crystal, space group, system, method, remark, defect formation energy [eV]
Zr₃PtCu₂Al₃, "P31m, No. 157", "neutral copper vacancy, 27 atoms per supercell, pure elements as reference", r2SCAN+SOC, -, 2.2
TiNi₉Sb₂, "P4/mmm, No. 123", "neutral nickel vacancy (site 3 of 4), 48 atoms per supercell, pure elements as reference", DFT-r2SCAN, -, 0.5
TaNbCu₂Al₂, "Amm2, No. 38", "neutral niobium-on-aluminum antisite (next to 2 Al, 4 Cu, 3 Nb and 3 Ta), 36 atoms per supercell, pure elements as reference", DFT-r2SCAN, -, 1.7
Nb6WC2N5, P1, "neutral N-on-C antisite (next to 6 Nb), 28-atom cell, from the pure elements", r2SCAN+D3(BJ), doubtful: it includes the strain energy of another functional's geometry, -2.1
Sr₃BiS₄, "I4/mmm, No. 139", "neutral hydrogen in an interstitial position, 32 atoms per supercell, pure elements as reference", MACE-MPA-0 (machine-learned potential), -, 0.1
SnSi₈C, "P1, No. 1", "neutral silicon vacancy (site 8 of 8), 30 atoms per supercell, pure elements as reference", DFT-r2SCAN, -, 3.8
ordered Rb₀.₈K₀.₂H, "R3̄m, No. 166", "neutral hydrogen vacancy (site 2 of 3), 40 atoms per supercell, pure elements as reference", mBEEF, doubtful: it includes the strain energy of another functional's geometry, 1.2
Mn₂Cr₃AlS₈, "R3̄m, No. 166", "neutral sulfur interstitial, 28 atoms per supercell, pure elements as reference", PET-OMat-S (machine-learned potential), -, 1.9
SrMg₂Ti₂O₇, "Imm2, No. 44", "neutral oxygen vacancy (next to 1 Mg and 2 Ti), 24 atoms per supercell, pure elements as reference", SevenNet-0 (machine-learned potential), -, 5.5
HfNbTi₃C₅, "I4mm, No. 107", "neutral titanium vacancy (site 2 of 3), 50 atoms per supercell, pure elements as reference", r2SCAN-L, doubtful: it includes the strain energy of another functional's geometry, 8.2
As₃Se₂, "R3̄m, No. 166", "neutral arsenic vacancy (3-fold site), As-rich case, periodic cell with 35 atoms", r2SCAN+D3(BJ)-ATM, -, 0.7
MgCd₄Zn₂Te₇, "Imm2, No. 44", "neutral tellurium interstitial, 28 atoms per supercell, pure elements as reference", DFT-HSE06, -, 1.9
ordered PbSe₀.₃₇₅Te₀.₆₂₅, "Pmm2, No. 25", "neutral lead vacancy (site 1 of 6), 32 atoms per supercell, pure elements as reference", PET-MAD-S 1.6 (machine-learned potential), -, 0.9
CrAl, Fd-3m, "neutral Cr vacancy, 32-atom cell, Cr-rich", DFT-PBEsol, -, 2.3
Zr6IrTe2, P31m, "neutral Zr vacancy (14-fold site), 27-atom cell, from the pure elements", DFT-HSE06, doubtful: it includes the strain energy of another functional's geometry, 2.9
ordered Ga₀.₄Al₀.₆N, "R3m, No. 160", "neutral nitrogen vacancy (site 3 of 5), 40 atoms per supercell, pure elements as reference", DFT-HSE06, doubtful: it includes the strain energy of another functional's geometry, 4.2
GeSi₅, "C222, No. 21", "neutral silicon vacancy (site 2 of 7), Si-rich case, periodic cell with 48 atoms", MS-PBEl, doubtful: it includes the strain energy of another functional's geometry, 3.9
matlockite-type CaHCl, -, "neutral calcium vacancy, 48 atoms per supercell, pure elements as reference", DFT-PBEsol, -, 7.8
Ca₂Cu₄PtGe₃, "P4̄m2, No. 115", "neutral germanium vacancy (4-fold site), 30 atoms per supercell, pure elements as reference", DFT-HSE06, doubtful: it includes the strain energy of another functional's geometry, 1.4
Pb2SeTe, Pmm2, "neutral Se vacancy, 32-atom cell, from the pure elements", DFT (LDA), -, 2.2
IrCo₅, "Cm, No. 8", "neutral cobalt vacancy (site 1 of 5), Co-rich case, periodic cell with 36 atoms", PET-OMat-S (machine-learned potential), -, 1.7
KCrC₄H₄O₁₀, "C2/m, No. 12", "neutral oxygen vacancy (site 2 of 3), 40 atoms per supercell, pure elements as reference", DFT-PBEsol, -, 4.4
Ba₂LuBiO₆, "C2/m, No. 12", "neutral oxygen vacancy (4-fold site), 30 atoms per supercell, pure elements as reference", r2SCAN+rVV10, -, 3.0
RbKPb₂I₆, "R3, No. 146", "neutral potassium interstitial, 30 atoms per supercell, pure elements as reference", DFT-PBEsol, -, -0.7